Crystal  Case  Functional  Calculated smallest valence-to-conduction band gap at the same k-point [eV]
Hf₃Zr₂S₁₀  2D sheet, +1% uniaxial strain along the shortest lattice vector  RPBE  1.310